Calculated properties

Q: What does PBEsol give for the (11-20) surface of ScPdSi (P-6m2) (8.4 Å film)?
A: The D(E) averaged from about 0.2 eV below to about 0.2 eV above EF is 0.461 states/eV per atom.

Q: What does r²SCAN give for a Re dopant on a vanadium site in A15 V3Ge (Pm-3n) (1 of 24 replaced)?
A: The substitutional energy is -0.4 eV.